Computed values

ωB97X-D3(BJ) gives gaseous Ge2 (name: digermanium) a Hirshfeld charge on each Ge atom of 0.00 e and a Hirshfeld spin population on each Ge atom of 1.